First-principles data

short-circuited metal-insulator-metal stack of hexagonal wurtzite Al0.67Sc0.33N(0001) with SrO-terminated SrIrO3(001) on both sides, 8 cation planes thick, ordered alloy with zigzag chains of the rarer cation, cubic perovskite SrIrO3 strained to fit the film, single domain, polarity named as it started, at the interface that the polarization points away from by r2SCAN+rVV10 (remark: not checked against measurements; the electrode is strained by up to 5.1%; the film didn't stay uniform, so its phase and any polarization are only the starting ones; an electrode reconstructed; an interface reacted; the film reconstructed here) -> areal density of contacts between nitrogen in the film and strontium in the electrode 7.2 per nm², closest N(film)···Sr(electrode) contact 2.82 Å, mean contact distance between the film's nitrogen and the electrode's strontium atoms 2.98 Å, areal density of contacts between aluminum in the film and strontium in the electrode 12.1 per nm², closest Al(film)···Sr(electrode) contact 3.27 Å, mean contact distance between the film's aluminum and the electrode's strontium atoms 3.50 Å